{"compound": "cyclo[C(C)CCCHCHCH](ads) on Ru(10-15)", "method": "optB88-vdW//rev-vdW-DF2", "remark": "the same calculation in rev-vdW-DF2 missed its lab check", "ΔE_form (ref. CH4(g) and H2(g)) [eV]": 6.84}